| formula | space group | case | theory | remark | result |
|---|---|---|---|---|---|
| •In≡As2O dangling bond with an added F, near the Al<sub>2</sub>O<sub>3</sub>/InAs(001) interface with In termination | - | in the InAs layer, 0.5 Å from its lower cation-terminated (001) boundary with Al<sub>2</sub>O<sub>3</sub> (interface 2) | r²SCAN | one site in one model; shallow levels aren't counted; a lower structure may be missing; the passivant also bonds to other atoms; includes a wider rearrangement of the stack | charge state stable throughout the band gap of InAs 0.00 e |
| diamond-cubic germanium | Fd-3m, cubic | S<sub>Ge</sub>-Bi<sub>Ge</sub> pair, at the measured lattice, charge 0, spin 1/2, about Cs symmetry, nucleus: Ge with 4 Ge at 2.45 Å, 6.22 Å from the atom with the most spin | DD-PBE0 on HSE06 geometries | this charge is never the stable one; sensitive to the k-mesh | net unpaired spin inside the atomic Voronoi polyhedron 0.008 electrons |
| O/RuAl(110) with 4.0 O atoms nm⁻² adsorbed on the originally clean surface | - | reaction H2O(g) → O(surface) + H2(g), lateral cell area of 1.00 nm² | RPBE//r2SCAN+rVV10 | r2SCAN+rVV10 missed its lab check; a rebuilt layer, which a real surface needn't reach; r2SCAN+rVV10's magnetism here may be an artefact | average reaction energy from zero to this coverage -0.80 eV |
| bixbyite yttrium sesquioxide | - | Si<sub>Y</sub>-N<sub>O</sub> pair, charge -2, on the Y site with 6 O at 2.25 to 2.33 Å, atom: N with 1 Si at 1.72 Å and 3 Y at 2.33 to 2.40 Å, part of the defect | PBEsol ΔSCF on r2SCAN geometries | such values missed their lab check | ΔE<sub>B</sub>(N 1s) relative to N_O (q = -1) 0.49 eV |